First-principles data

DFT-PBEsol run on ZnO finished: unit-cell edge length a = 3.231 Å, lattice constant c = 5.216 Å, calculated density = 5.730 g/cc, nearest-neighbor distance averaged over all atoms = 1.970 Å [experimental value: a = 3.249, c = 5.207 Å (wurtzite, 300 K), density 5.6 g/cm³ (pigment)]
DFT-PBEsol run on tetragonal InBP2 (space group #115) finished: ΔEf = 0.1 eV/atom